When a surface Zr atom (bonded to 6 O; 0.9 Å below the adsorbate-free surface's top heavy atom) beside reacted acetylacetone (enol) (split into C5H7O2 (on Zr) and H (on O)) on clean monoclinic ZrO₂(001) slab (coverage 0.93 × 10¹⁴ cm⁻²) is calculated with HSE06 ΔSCF on r²SCAN+rVV10 geometries (remark: its lab check passed, but had no case like this; the surface is metastable, as it has a lower form; its calibration, in a metal, may not carry over; other products may be lower; less sure for a transition metal in a compound), the Zr 3d5/2 binding energy (referenced to the vacuum level of the adsorbate-free surface, calibrated to one measured line) is 187.22 eV.